| Crystal | Case | Theory | Remark | Mean internuclear distance r of the bonds taking part in the stretch [Å] |
|---|---|---|---|---|
| (101) surface of α-cristobalite SiO$_{2}$ with 4.9 Q³ silanols/nm² | band of the symmetric N-C stretch of CH3 bonded to N (2 modes per cell) at the reacting site after the step O-H* + Mo(NMe2)4 → O-Mo(NMe2)3* + HNMe2, slab model with a cell area of 1.6 nm² | rev-vdW-DF2 | the product may have lower forms | 1.469 |